DFT results

Task: estimate the r²SCAN result for RhRuNiV in Pmmm, orthorhombic.
Answer: volume-normalised absorption cross-section of a small spherical particle in water over 400–700 nm 6.4 μm²/μm³ and volume-normalised absorption cross-section of a small spherical particle in water over 700–1350 nm 2.0 μm²/μm³

Q: What does r²SCAN give for GaNa2F5 in Cmcm, orthorhombic?
A: The energy spacing of the two uppermost valence bands is 0.00 eV.

Q: What does r²SCAN give for Ca2SbO2Se2 in C2/m, monoclinic?
A: The imaginary dielectric function ε2 (interband only) at 3 eV is 3.0 and the imaginary dielectric function ε2 (interband only) at 5 eV is 8.1.

Q: What does r²SCAN+U give for ZnCrRhO4 in Imma?
A: The electron effective mass along the a axis is 0.64 m_e, the conduction-band effective mass along c is 0.66 m_e and the electron effective mass me* along the b direction is 0.82 m_e.

Task: estimate the r²SCAN result for Sn3IrRh2Y3 in P-62m, hexagonal.
Answer: unscreened Drude plasma energy 3.26 eV, minimum principal-axis bare plasma energy ħω_p,min 2.94 eV, lowest volume plasmon energy Ep 14.50 eV, total solar absorptance of an opaque surface 49 %, daylight transmittance of a 10 nm film 25 % and spectral extent of optical hyperbolicity 0.00 eV

Q: What does r²SCAN with spin–orbit coupling give for BaLiCsBr4 in P21/m, monoclinic?
A: The valence-band spin-splitting energy is 0.00 meV, the valence-band spin-splitting constant is 0.00 eV Å, the SOC-induced conduction-band spin splitting is 0.00 meV and the spin-splitting strength α in the conduction band is 0.00 eV Å.

Task: estimate the r²SCAN result for AgCu4Sr2Sb3 in P-4m2, tetragonal.
Answer: principal component of the electric field gradient at the strontium site 1.62 ×10²¹ V/m², η of the EFG at Sr 0.13, Sr NQCC (absolute value) 11.9 MHz, Sr NQR frequency ν_NQR (highest line) 1.98 MHz, principal component of the electric field gradient at the silver site 9.20 ×10²¹ V/m² and η of the EFG at Ag 0.00

Task: estimate the r²SCAN result for NiFeTi6 in I4/mmm, tetragonal.
Answer: g(EF) 0.94 per eV per atom

Q: What does r²SCAN give for Sr2CrPt3As4 in P-4m2?
A: The elastic stiffness constant C11 is 149 GPa, the elastic stiffness constant C12 is 64.0 GPa, the elastic stiffness constant C13 is 81.1 GPa, the elastic stiffness constant C33 is 160 GPa, the elastic stiffness constant C44 is 44.4 GPa and the elastic stiffness constant C66 is 32.8 GPa.

Q: What does r²SCAN give for SnPt2Sc in Pmmn, orthorhombic?
A: The g(EF) is 0.50 per eV per atom.

Q: What does r²SCAN give for Al3PtCo2 in P4/mmm, tetragonal?
A: The volume per atom is 12.5 Å^3/atom.

Task: estimate the r²SCAN result for AuPbO2 in P-1, triclinic.
Answer: E_above_hull 51 meV atom⁻¹, E_coh per atom 3.70 eV/atom, ρ 10.45 g/cc and formation energy with SOC -0.658 eV/atom